Simulation summary

crystal, space group, system, method, surface energy [J/m2]
tetragonal zirconium titanium silicide (Zr2TiSi), P42/n, (210)-oriented surface, r2SCAN, 1.89